Simulation summary

V2Se3 (P21/m), (010) surface, 11.4 Å film by PET-OMat-S (machine-learned potential) -> specific surface energy 0.5 J m-2
(001) Ir2Ba surface (P4332, no. 212), thickness t = 8.4 Å by DFT-LDA (remark: doubtful: it includes the strain energy of another functional's geometry) -> specific surface energy 1.9 J m-2
(110) Cu4Au5Mg surface (P4/mmm, no. 123), thickness t = 9.0 Å by r2SCAN+SOC (remark: doubtful: it includes the strain energy of another functional's geometry) -> specific surface energy 1.1 J m-2
(11-20) Y4N3 surface (R-3m, no. 166), thickness t = 8.6 Å by HSE (remark: doubtful: it includes the strain energy of another functional's geometry) -> specific surface energy 1.9 J m-2
Ag2HgGeSe3Te (Cm), (010) surface, 12.6 Å film by GGA-PBEsol -> specific surface energy 0.3 J m-2
(010) SnPbSSe surface (P21/m, no. 11), thickness t = 4.2 Å by r²SCAN -> specific surface energy 0.2 J m-2
ScHfRhCo (F-43m), (110) surface, 11.2 Å film by MACE-MPA-0 (machine-learned potential) -> specific surface energy 1.5 J m-2
(110) Ga4Rh5Mo surface (P4/mmm, no. 123), thickness t = 8.1 Å by HSE (remark: doubtful: it includes the strain energy of another functional's geometry) -> specific surface energy 1.7 J m-2
BaAgSbSe3 (P21/m), (001) surface, 9.0 Å film by optPBE-vdW (remark: doubtful: it includes the strain energy of another functional's geometry) -> specific surface energy 0.4 J m-2
(110) RhMoZr2 surface (Fm-3m, no. 225), thickness t = 4.6 Å by rev-vdW-DF2 (remark: doubtful: it includes the strain energy of another functional's geometry) -> specific surface energy 2.1 J m-2
(110) Mo3Ta5 surface (P4/mmm, no. 123), thickness t = 4.5 Å by GGA-PBEsol -> specific surface energy 2.9 J m-2
(101) Co2BaSi2 surface (I4/mmm, no. 139), thickness t = 11.1 Å by GGA-PBEsol -> specific surface energy 1.5 J m-2
(110) Bi4SnSc5 surface (I4/m, no. 87), thickness t = 19.8 Å by GGA-PBEsol -> specific surface energy 0.9 J m-2
(100) TiWNb2O8 surface (Cmmm, no. 65), thickness t = 10.2 Å by PET-OMAD-S (machine-learned potential) -> specific surface energy 1.0 J m-2
(010) GaZn3Cu surface (Cmcm, no. 63), thickness t = 17.2 Å by optPBE-vdW (remark: doubtful: it includes the strain energy of another functional's geometry) -> specific surface energy 0.9 J m-2
(10-11) Ba2SH2 surface (P-3m1, no. 164), thickness t = 10.2 Å by WC (remark: doubtful: it includes the strain energy of another functional's geometry) -> specific surface energy 0.7 J m-2
(10-10) Hf6Si2P surface (P-62m, no. 189), thickness t = 12.4 Å by PET-OMat-S (machine-learned potential) -> specific surface energy 2.0 J m-2
(0001) NiSr8Ba6 surface (R-3, no. 148), thickness t = 13.9 Å by r²SCAN -> specific surface energy 0.3 J m-2
selenium (Se) (Cmcm, no. 63), (110) facet, thickness t = 8.7 Å by HSEsol (remark: doubtful: it includes the strain energy of another functional's geometry) -> specific surface energy 0.2 J m-2 [expt.: Se (P3121): mean surface energy = 0.291 J/m² (sessile drop)]
Ta4W2Mo3 (P-3m1), (10-10) surface, 15.6 Å film by SevenNet-l3i5 (machine-learned potential) -> specific surface energy 3.3 J m-2
(100) In2ZnPd2 surface (P4/mbm, no. 127), thickness t = 10.3 Å by HSE (remark: doubtful: it includes the strain energy of another functional's geometry) -> specific surface energy 1.4 J m-2
(110) Al4PtCa surface (Cmcm, no. 63), thickness t = 4.0 Å by HISS (remark: doubtful: it includes the strain energy of another functional's geometry) -> specific surface energy 1.3 J m-2
Pd4Te (P-421c), (101) surface, 7.9 Å film by DFT-LDA (remark: doubtful: it includes the strain energy of another functional's geometry) -> specific surface energy 1.3 J m-2
MgLu2TiO6 (R-3), (11-20) surface, 10.9 Å film by MACE-MPA-0 (machine-learned potential) -> specific surface energy 1.0 J m-2